Formula & System & Method & Remark & Result \\
\hline
Si-CH$_3$-terminated amorphous SiO$_2$ (4.1 groups per nm²) & reaction Mo(CO)6 → Mo(CO)5* + CO, 1.45 nm² supercell & r2SCAN+rVV10 & this method missed its lab check on barriers; may include the release of crowding strain; one patch of a glass that a learned potential made; the slab may have a lower form & reaction barrier from the adsorbed state 1.37 eV; ΔE$_{TS}$ (vs. separated reactants) 0.81 eV \\
the reaction Ru(CO)2* → Ru(CO)* + CO* on Al-terminated RuAl(100) & - & harmonic transition-state theory on rev-vdW-DF2 & this method missed its lab check on barriers & log₁₀ of the forward rate constant k$_f$ (s⁻¹) at 200 °C -8.7; log₁₀ of the forward rate constant k$_f$ (s⁻¹) at 300 °C -5.1; log₁₀ of the forward rate constant k$_f$ (s⁻¹) at 400 °C -2.5; lg(k$_{rev}$/s⁻¹) at 300 °C, site-normalised, unit coverages 6.9 \\
the reaction Al(Me-amd)Cl* → AlCl* + Me-amd* on Al-terminated θ-CuAl2(001) & Me-amd: N,N'-dimethylacetamidinate & harmonic transition-state theory on RPBE//rev-vdW-DF2 & the saddle has no imaginary mode on a rigid slab & log₁₀ of the forward rate constant k$_f$ (s⁻¹) at 200 °C 10.9; log₁₀ of the forward rate constant k$_f$ (s⁻¹) at 300 °C 11.5; log₁₀ of the forward rate constant k$_f$ (s⁻¹) at 400 °C 11.9; lg(k$_{rev}$/s⁻¹) at 300 °C, site-normalised, unit coverages 10.4 \\
fluorinated α-Al$_2$O$_3$(0001) with 10.2 F/nm² & ligand transfer F* + SiHCl(CH3)2 → Cl* + SiHF(CH3)2, which hands Cl to a top Al atom (originally bonded to 2 O and 2 F), 1.37 nm² surface cell & r2SCAN+rVV10 & the starting site has a lower form & zero-point correction to the activation barrier from the adsorbed state 0.00 eV; zero-point energy correction to the transition-state energy, relative to the separated reactants 0.02 eV; change in zero-point energy on adsorption, before reaction 0.03 eV; ΔE$_{ZPE}$ for the reaction, from isolated reactants to isolated products 0.00 eV \\
gaseous 1,2,4,5-C6H2F4 & name: 1,2,4,5-tetrafluorobenzene & binary-encounter-Bethe (BEB) theory on Hartree-Fock orbitals with an ωB97M-V threshold & not checked against measurements & total electron-impact ionization cross section Q$_{ion}$(10 eV) 0.0594 Å²; total electron-impact ionization cross section Q$_{ion}$(12 eV) 0.473 Å²; total electron-impact ionization cross section Q$_{ion}$(15 eV) 1.16 Å²; total electron-impact ionization cross section Q$_{ion}$(20 eV) 2.65 Å²; total electron-impact ionization cross section Q$_{ion}$(30 eV) 6.48 Å²; total electron-impact ionization cross section Q$_{ion}$(50 eV) 10.8 Å² \\
wurtzite AlN with Ca on 25% of the cation sites and Si on 25% of the cation sites & stress-free, one quasi-random Al24Ca12Si12N48 cell & DFT (LDA) & the same calculation in r2SCAN+rVV10 missed its lab check & optical dielectric constant normal to the c-axis 4.97; electronic contribution-only relative permittivity ε$_∞$,33, 3 ∥ c 5.03 \\
vapor-phase oxidative addition (OA) step RhCl(PF3) + H2O → RhH(OH)Cl(PF3) & - & r2SCAN-D4//ωB97X-D3(BJ) & the same calculation in ωB97M-V missed its lab check on activation energies & H(TS) − H(separated reactants) at 298 K on the singlet (S = 0) surface -21.3 kJ mol⁻¹ \\
otherwise Cl-covered Si(001)-2×1 & reaction GeH3CH3(g) → GeH2CH3* + H* (dissociative adsorption) at the two atoms of one dimer (bare Si and bare Si), 2.36 nm² cell & HSE06-D3(BJ)//r2SCAN+rVV10 with a ωB97M-V cluster correction & r2SCAN+rVV10 missed its lab check on barriers & energy barrier measured from the adsorbed state 0.38 eV; relative energy of the transition state (zero = separated reactants) -0.51 eV; energy barrier of the reverse step 2.21 eV \\
vapor-phase oxidative addition (OA) step Mo(CO)5 + HI → MoHI(CO)5 & - & ωB97X-D3(BJ) & - & ΔS$_{TS}$ (298 K, 1 bar, singlet, step 2 of 2, vs. separated reactants) -146.1 J/(mol K); zero-point vibrational energy (ZPVE) of the transition state relative to the separated reactants for singlet step 2 of 2 2.2 kJ mol⁻¹ \\
a vacancy of O at the 180° domain wall on (010) in polar orthorhombic (Pca21) Hf0.5Zr0.5O2 & with the tetragonal pattern kept and the polar layers in register, cations ordered in planes that alternate along c, at +1% biaxial strain across the polar axis, charge 0, defect at (0.25, 0.75, 0.25) of the non-polar parent's cell, 3-fold O site, one defect per 53 Å² of wall, wall moving with oxygen staying in its cation tetrahedron & r2SCAN on r2SCAN+rVV10 geometries & not checked against measurements & energy barrier for the domain wall to step through the defect in the easier direction 0.065 eV; activation energy of the single wall step that crosses the defect, taken in the harder direction 0.066 eV; largest overall uphill energy for the domain wall to get past the defect, easier of the two directions 0.271 eV; ΔE$_{barrier}$ for the DW to pass the defect, overall, harder direction 0.291 eV; E$_b$ of the pristine domain wall (same wall area) 0.203 eV \\
wurtzite ZnO & Na–H complex ($\mathrm{Na_{Zn}}$–$\mathrm{H_{i}}$), energetically preferred configuration in each charge state & DD-r2SCAN & not checked against measurements & relaxation volume in charge state 0 8.9 Å^3; biaxial strain coefficient of the formation energy, (001) plane, tensile strain positive, charge state q = 0 -89 meV/%; strain derivative of the defect formation energy for uniaxial stress along [100] (tensile strain positive), charge state 0, minimum over defect orientations -31 meV/%; strain derivative of the defect formation energy for uniaxial stress along [100] (tensile strain positive), charge state 0, maximum over defect orientations -21 meV/% \\
the gas-phase ligand exchange MoI4 + AlCl3 → MoClI3 + AlCl2I & - & collision-limit rate theory on ωB97M-V//ωB97X-D3(BJ) & not checked against measurements; no saddle was found, and the real rate may be far lower & common logarithm of an upper bound on the second-order rate coefficient in cm³ molecule⁻¹ s⁻¹ at 100 °C in the infinite-pressure limit -10.8; common logarithm of an upper bound on the second-order rate coefficient in cm³ molecule⁻¹ s⁻¹ at 200 °C in the infinite-pressure limit -10.3; common logarithm of an upper bound on the second-order rate coefficient in cm³ molecule⁻¹ s⁻¹ at 300 °C in the infinite-pressure limit -10.0; common logarithm of an upper bound on the second-order rate coefficient in cm³ molecule⁻¹ s⁻¹ at 400 °C in the infinite-pressure limit -9.8 \\